DFT results

scalar-relativistic r²SCAN gives an isolated pair of neutral Al and In atoms (lowest electronic state found) an E(next) − E(lowest) for the electron configurations found at R = 1.4 Å of 0.93 eV, an E(next) − E(lowest) for the electron configurations found at R = 2 Å of 0.98 eV, an E(next) − E(lowest) for the electron configurations found at R = 2.2 Å of 0.87 eV and an E(next) − E(lowest) for the electron configurations found at R = 2.4 Å of 0.46 eV.
r²SCAN+rVV10//rev-vdW-DF2 gives an adlayer of EtCp on Al/Ir-terminated IrAl(110) (1.79 nm² cell) (remark: not checked against measurements; a forced packing, past saturation) an E_f per adsorbate at 4.5 nm⁻² (average, referenced to CH4(g) and H2(g)) of 7.63 eV.
PBEsol ΔSCF on r²SCAN+rVV10 geometries predicts that a surface Ru atom (bonded to 6 Al and 4 Ru, and to C of the adsorbate; 0.1 Å above the adsorbate-free surface's top heavy atom) beside intact adsorbed CF3 on bare RuAl(110) (coverage 1.00 per nm²) (remark: its lab check passed, but had no case like this; its calibration, in a metal, may not carry over; at best metastable, as a reacted form is lower) has a Ru 3d5/2 binding energy (referenced to the Fermi level, calibrated to one measured line) of 278.99 eV.
HSE06-D3(BJ)//r²SCAN+rVV10 with a ωB97M-V cluster correction predicts that the reaction N-H* + AlMe2(OiPr) → N-AlMe2* + iPrOH (first ligand exchange) on (0001) face of β-Si3N4 bearing 6.0 NH2 and 6.0 NH per 100 Å² (periodic cell with a 1.50 nm² cross section) (remark: not checked against measurements) has an E_ads before reaction (negative = bound) of -1.86 eV, a reaction energy from separated reactants to separated products of 0.13 eV, a reaction energy from isolated reactants to adsorbed products (before desorption) of -1.11 eV and a ΔE for desorption of the volatile product of 1.23 eV.
optB88-vdW//rev-vdW-DF2 gives the reaction CH3I* → CH3* + I* on Ru/Si-terminated CsCl-type RuSi(110) (remark: not checked against measurements) a ΔE of reaction with adsorbates at infinite separation of -0.77 eV.
r²SCAN on r²SCAN+rVV10 geometries predicts that a C atom (in a molecule with no bond to the surface; bonded to 2 H, N and C; one of 2 alike) of intact adsorbed SiMe3(NEt2) on α-cristobalite SiO2 (101) with silanol number α_OH = 4.9 nm⁻² (single silanols) (adsorption density 0.61 nm⁻²) has a ground-state QTAIM charge of C of 0.36 e, a net Bader charge of the core-ionized carbon atom, core-hole charge included of -0.76 e, a Bader electrons gained by the adsorbate upon core-hole creation (overestimates the charge transfer) of 0.06 and a full span of initial-state C 1s XPS shifts within the set of like atoms (highest − lowest) of 0.09 eV.
r²SCAN ΔSCF on r²SCAN+rVV10 geometries predicts that a C atom (in C10H9Ru; bonded to H, 2 C and Ru; one of 9 alike) of reacted RuCp2 (split into C10H9Ru (on Co) and H (on Co)) on clean Co(0001) surface (adsorption density 1.19 nm⁻²) (remark: its lab check passed, but had no case like this; other products may be lower; the hole is probably overscreened in this small cell; a charge-transfer final state, so the main line may lie higher) has a C 1s binding energy (referenced to the Fermi level, calibrated to one measured line) of 285.07 eV.
HSE06 gives interstitial Al in wurtzite AlN (P63mc) (in its lowest form at each charge) (remark: not checked against measurements) a (+3/+1) charge transition level above the VBM at -1.5% hydrostatic volume change of 3.747 eV, a (+3/+1) charge transition level above the VBM at +1.5% hydrostatic volume change of 3.584 eV, a Fermi level above E_V at which the stable charge state changes between +3 and +1, with -2% biaxial strain in the (001) plane of 3.689 eV, a Fermi level above E_V at which the stable charge state changes between +3 and +1, with +2% biaxial strain in the (001) plane of 3.585 eV, a (+3/+1) charge transition level above the VBM at -1% strain under uniaxial stress along [100], most favorable defect orientation of 3.670 eV and a (+3/+1) charge transition level above the VBM at +1% strain under uniaxial stress along [100], most favorable defect orientation of 3.627 eV.
harmonic transition-state theory on rev-vdW-DF2 gives OOH(a) → OH(a) + O(a) on the Ru(0001) facet (remark: this method missed its lab check on barriers; the path may not begin at the reactant's pose; no saddle was found on the path) a log10(k_rev/s⁻¹) at 300 °C, per site at unit coverages of -18.0.
HSE06 on r²SCAN geometries predicts that Ag_i migration in TaN (P-6m2) (remark: not checked against measurements; a lower, disordered structure isn't counted; a hybrid on so coarse a k-mesh is unreliable in a metal) has an activation energy for migration within the (001) plane of 1.76 eV.
LC-ωPBE-D3(BJ)/SMD//B3LYP-D4 predicts that the aqueous cleavage of the Ge-Ge bond of Ge(GeH3)(OH)2-GeH3 (a cluster model of germanium) by HF with H3O⁺ (3 further explicit waters, etchant at 1 mol/L, its parts already together, associative path) (remark: this method missed its lab check) has a reactant-complex free energy at 25 °C, referenced to the free reactants of 2.9 kJ/mol, a relative Gibbs free energy of TS1 (Ge-F bond forming and 2 H transfers, 25 °C, separated reactants set to zero) of 33.8 kJ/mol, a G_rel of the 1st intermediate (adduct, T = 25 °C, referenced to separated reactants) of 11.8 kJ/mol, a TS2 free energy relative to the sum of the isolated reactants (Ge-Ge breaking, transfer of 2 H, T = 25 °C) of 163.6 kJ/mol, a G_rel of intermediate 2 after bond scission and attachment of a new group to the center (25 °C, reference: separated reactants) of 159.7 kJ/mol and a relative Gibbs energy of the post-reaction complex (25 °C, separated reactants as zero) of -6.8 kJ/mol.
PBEsol predicts that randomly placed B atoms on C sites in TaC (Fm-3m) (2.9 per 100 lattice sites, or 6% of the C sites) has a minimum B–B nearest-neighbor distance of 3.14 Å, a closest B···C contact of 3.14 Å, a closest B···Ta contact of 2.23 Å, a minimum C–C nearest-neighbor distance of 3.12 Å, a closest C···Ta contact of 2.21 Å and a minimum Ta–Ta nearest-neighbor distance of 3.12 Å.
transition-state theory on optB88-vdW//r²SCAN+rVV10 predicts that the reaction Mo(PhEt)2 → C16H19Mo* + H* (by C-H scission; Mo(PhEt)2 = bis(ethylbenzene)molybdenum) at a full inhibitor layer of acetylacetone (enol) (bound by Hacac → C5H7O2* + ½ H2; 3.3 per nm²), less one molecule per cell, on clean Mo(110) surface (lateral cell area 1.54 nm², under 10 Pa of gas) (remark: not checked against measurements; with estimated vibrations) has an Arrhenius activation energy of the surface reaction starting from the adsorbed state at 250 °C of 0.72 eV, a log10[k(250 °C)/s⁻¹] for the adsorbed precursor state reacting of 5.5, a log10 of the backward rate constant (s⁻¹) at 250 °C of 1.8 and a lg of the reactive collision probability at the surface at 250 °C of -3.3.
r2SCAN gives an O atom (bonded to 1 In, 1 Ga and 2 Zn; 3.85 Å from the defect) at an O vacancy holding one H (charge +1; as H on metal; the missing O was bonded to 1 In, 1 Ga and 2 Zn; nearest metals Ga at 1.9 Å, In at 2.2 Å, Zn at 2.3 Å, Zn at 2.5 Å and Zn at 3.6 Å) in a-InGaZnO4 obtained at a quenching rate of 270 K ps⁻¹ (remark: not checked against measurements; a learned potential made the glass; includes a lasting rearrangement of the glass; without the cell's charged background, about 0.2 eV higher per unit of positive charge; with the core hole its sign may differ) an initial-state ΔBE(O 1s) vs. the O mean in the defect-free film of 0.48 eV and a ΔE_B(O 1s, initial state) with respect to the same site in the defect-free cell of 0.32 eV.
rev-vdW-DF2 predicts that CH3O/NiSi2(111) adlayer system with Si termination (simulation cell of 1.15 nm² in the surface plane) has a work function at a coverage of 6.1 per nm² of 4.00 eV, an adsorbate Bader charge, averaged over the adlayer, at 6.1 adsorbates/nm² of -0.80 e, a work function at a coverage of 6.9 per nm² of 3.92 eV, an adsorbate Bader charge, averaged over the adlayer, at 6.9 adsorbates/nm² of -0.80 e, a work function at a coverage of 7.8 per nm² of 3.83 eV and an adsorbate Bader charge, averaged over the adlayer, at 7.8 adsorbates/nm² of -0.80 e.
r²SCAN on HSE06 geometries gives the point defect N_O in HfO2 (Pca2_1) (charge 0, spin 1/2, on the O site with 3 Hf at a mean 2.10 Å, about C1 symmetry, nucleus: Hf with 1 N at 2.10 Å and 6 O at 2.11 to 2.24 Å, 2.1 Å from the atom with the most spin) (remark: the electron may be partly the host's own; the isotropic part lacks core polarization) a Hf-177 isotropic HFCC of -28.7 MHz and a ¹⁷⁷Hf anisotropic hyperfine parameter b (A∥ = a + 2b) of 0.63 MHz.
ωB97M-V//ωB97X-D3(BJ) predicts that the gas-phase ion-pair dissociation e⁻ + MoCl2Br2 → MoClBr2⁺ + Cl⁻ + e⁻ (remark: not checked against measurements) has a thermodynamic threshold energy at 0 K of 8.66 eV.
r²SCAN-D4//ωB97X-D3(BJ) predicts that gaseous BMe (name: methylboron) (remark: this method's mean absolute error is over its lab check's limit) has a vertical ionization potential of 8.42 eV.
HSE06 predicts that O adsorbed on free-standing monolayer 1T-ZrSe2 (remark: the same atoms are lower as another defect; a carrier spreads over the cell; such sites, shapes and spins missed their lab check) has a Bader charge of O for the defect in charge state -1 of -1.01 e.
HSE06 on r²SCAN+rVV10 geometries predicts that bulk monoclinic (P21/c) ZrO2 (clamped to the polar phase's lattice in its (001) plane, twofold axis a along the polar phase's long axis) (remark: not checked against measurements) has a theoretical electronic band gap of 5.33 eV.
r²SCAN + spin-orbit coupling predicts that NiZr5Sb3 (P6_3/mcm) (crystal structure from r2SCAN) has a ballistic-limit conductance per cross-sectional area, current crossing the (0001) plane of 0.605 ×10¹⁵ S/m², a ballistic-limit conductance per cross-sectional area, current crossing the (10-10) plane of 0.258 ×10¹⁵ S/m², a ballistic-limit conductance per cross-sectional area, current crossing the (11-20) plane of 0.260 ×10¹⁵ S/m² and a ballistic-limit conductance per cross-sectional area, current crossing the (10-11) plane of 0.516 ×10¹⁵ S/m².
harmonic transition-state theory on RPBE//rev-vdW-DF2 gives the reaction SiF3I* → SiF2I* + F* on Si-terminated IrSi(011) (axes b < a < c) (remark: the path may rise further; only an estimate, as no saddle converged; further bonds break past the saddle; the reactant is unbound in this method, so this means little) a log10(k_1/s⁻¹), forward step, T = 200 °C of 5.1, a log10(k_1/s⁻¹), forward step, T = 300 °C of 6.4 and a log10(k_1/s⁻¹), forward step, T = 400 °C of 7.3.
PBE0-D3(BJ)//ωB97X-D3(BJ) predicts that the gas-phase dissociative electron attachment e⁻ + TaCl2(OMe) → TaCl(OMe) + Cl⁻ (remark: not checked against measurements; a ground state's spin is unsure) has a thermodynamic threshold energy at 0 K of 1.23 eV.
PBEsol predicts that Rh (fcc) sigma-3 (111)[1-10] symmetric tilt grain boundary containing N (one solute per 0.75 nm² of boundary area) (remark: only its sign in r2SCAN was checked against measurements) has a Rice-Wang change in cleavage work per impurity atom (negative when embrittling), impurity at its minimum-energy site on either cleaved surface of -2.21 eV.
scalar-relativistic r²SCAN predicts that an isolated neutral Tl–Pb atom pair (lowest-energy state found, separate α and β spatial orbitals) has a ⟨S**2⟩ at r = 1.6 Å of 0.75, a ⟨S**2⟩ at r = 1.8 Å of 0.75, a ⟨S**2⟩ at r = 2 Å of 0.75, a ⟨S**2⟩ at r = 2.2 Å of 3.76, a ⟨S**2⟩ at r = 2.4 Å of 3.76 and a ⟨S**2⟩ at r = 2.6 Å of 3.76.
harmonic transition-state theory on RPBE//rev-vdW-DF2 predicts that the step in which adsorbed AlH(CH3)2F and adsorbed TiF3 react to give adsorbed Ti(CH3)F3 and adsorbed AlH(CH3)F on Al-terminated Al3Ti(110) has a log10 of the forward rate constant in s⁻¹ at 200 °C, per site at unit coverages of 3.5, a log10 of the forward rate constant in s⁻¹ at 300 °C, per site at unit coverages of 4.9, a log10 of the forward rate constant in s⁻¹ at 400 °C, per site at unit coverages of 5.8 and a log10(k_rev/s⁻¹) at 300 °C, per site at unit coverages of 3.2.
DD-RSH-CAM gives Cu on Ta's site in B-Ta2O5 (C2/c) (remark: less sure for a partly filled d or f shell; this method missed its lab check) a charge-state transition level (2+/1+) referenced to the VBM of 1.84 eV, a charge-state transition level (2+/1+) under the CBM of 3.81 eV, a charge-state transition level (1+/0) referenced to the VBM of 2.10 eV, a charge-state transition level (1+/0) under the CBM of 3.56 eV, a charge-state transition level (0/3-) referenced to the VBM of 2.40 eV and a charge-state transition level (0/3-) under the CBM of 3.25 eV.
rev-vdW-DF2 gives the reaction W(s) + WCl6(g) → 2 WCl3(s) (remark: this method missed its lab check, putting depositions too far uphill) a reaction energy (electronic) of -1.17 eV, a free energy change of the reaction at 200 °C, 1 bar of each gas of -0.21 eV, a free energy change of the reaction at 300 °C, 1 bar of each gas of -0.03 eV and a free energy change of the reaction at 400 °C, 1 bar of each gas of 0.16 eV.
r²SCAN+rVV10 gives a surface Si atom (bonded to H and 2 Si, and to N of the adsorbate; 0.1 Å above the adsorbate-free surface's top heavy atom) beside reacted Sn(NMe2)4 (split into C6H18N3Sn (on Si) and C2H6N (on Si)) on Si(100)-(2×1), with one H on each dimer atom (coverage 0.85 per nm²) (remark: other products may be lower) a bond distance R(Si–H) of 1.51 Å, a bond distance R(Si–Si) of 2.35 Å and an interatomic distance of the Si-N bond (substrate to adsorbate) of 1.74 Å.
rev-vdW-DF2 gives N(CH3)2 adsorbed on C49 TiSi2(021) with Si termination (a < c < b setting) a nearest surface Si distance from adsorbate N of 1.85 Å, a nearest surface Ti distance from adsorbate N of 2.32 Å, a maximum C–H bond distance in the adsorbate of 1.10 Å and a C–N bond distance in the adsorbate of 1.48 Å.
LDA + Kubo-Greenwood on PBEsol geometries predicts that a random distribution of Rh on the Si sublattice of RhSi (P2_13) (c = 6.2/100 per lattice site, or 12% relative to Si sites only, static ions, directional average) (remark: not checked against measurements; may be somewhat high, as the method gives the perfect crystal a resistivity too; the host has few or slow carriers, so it may be off severalfold) has an electrical resistivity in the T → 0 limit of 183 uOhm cm and a ρ_res/c (c = defect concentration) of 29 μΩ cm per % of sites.
binary-encounter-Bethe (BEB) theory on Hartree-Fock orbitals with an ωB97M-V threshold gives gaseous HfF3(NH2) (name: amidotrifluorohafnium) (remark: not checked against measurements; Hartree-Fock's electronic state may differ from DFT's) a total ionisation cross section σ_ion for 100 eV electrons of 8.39 Å², a total ionisation cross section σ_ion for 200 eV electrons of 7.55 Å², a total ionisation cross section σ_ion for 500 eV electrons of 4.91 Å² and a total ionisation cross section σ_ion for 1000 eV electrons of 3.11 Å².